Computed values

Compound, Case, Theory, Remark, E_vac − E_CBM [eV]
CdTiCl₆, sheet, RPBE, -, 5.82
GeSb₂SeTe₃, "sheet, biaxial strain ε_∥ = -2.4%", HSE06, doubtful, 4.20
W3S5Se, sheet, HSE06, doubtful, 3.38
Zn₂PCl, sheet, PBEsol+D3(BJ), doubtful, 3.46
ordered SnS₁.₅Se₀.₅, sheet, HSE06, doubtful, 4.88
SnAs₂Se₂Te₂, sheet, LDA, doubtful, 4.70
PbSn₃O₄, sheet, rVV10, doubtful, 2.94
CdI2, sheet, WC, -, 4.01
InSbTe3, "sheet, +2% uniaxial strain along a shortest lattice vector", GGA-PBEsol, doubtful, 4.51
MgZnPI, "sheet, in-plane uniaxial ε = +3%, ⊥ shortest lattice translation, other dimensions kept constant", LDA, doubtful, 2.52
ordered In₀.₅Ga₀.₅S, "sheet, biaxial strain ε_∥ = +1.5%", r²SCAN, doubtful, 4.61
WSe2, sheet, LAK, -, 3.64